{"compound": "2H-stacked MoTe2 (P63/mmc) in which niobium substitutes for 3.12% of the molybdenum atoms (impurity density 4.1×10²⁰ cm⁻³)", "system": "bulk layered crystal, periodic array of neutral dopants, at the undoped r2SCAN+rVV10 lattice, no spin-orbit coupling", "method": "TASK on r²SCAN+rVV10 geometries", "remark": "the same calculation in HSE06 missed its lab check; the sampled k-points may miss some valleys", "optical band gap widening [eV]": 0.033, "free-hole optical mass m_opt [m_0]": 1.11, "bare plasma frequency ωp [eV]": 0.710}
{"compound": "Si(100)-2×1:Cl, with a single Cl on every dimer atom", "system": "reaction SiH4 → SiH3* + H* (opening one of the surface's Si-Si bonds), 1.18 nm² cell", "method": "r²SCAN+rVV10", "Si-Si separation at the saddle point (bond formed in the reaction) [Å]": 2.71, "dTS(H–Si) of the bond formed in the reaction [Å]": 1.99, "Si–H separation at the saddle point for the bond that breaks [Å]": 1.90, "Si-Si distance at the transition state, for a bond that the reaction breaks [Å]": 2.87, "TS imaginary frequency (lower bound) [1/cm]": 1017}
{"compound": "C2H4 adsorbed on Ir(111) precovered with 3.9 CH3C per nm²", "system": "1.03 nm² cell", "method": "RPBE//rev-vdW-DF2", "remark": "the same calculation in rev-vdW-DF2 missed its lab check on clean surfaces", "chemisorption or physisorption energy (negative if bound) [eV]": -0.15, "shift in adsorption energy vs. the clean surface (positive if weaker) [eV]": 0.45}
{"compound": "wurtzite GaN", "system": "F dopant on a N site next to a Mg dopant on a Ga site, charge +1, atom: N with 3 Ga at 1.91 to 1.92 Å and 1 Mg at 1.99 Å, 2.0 Å from the defect", "method": "HSE06 ΔSCF on r²SCAN geometries", "remark": "such values missed their lab check", "N 1s BE shift vs. pristine crystal [eV]": -0.30}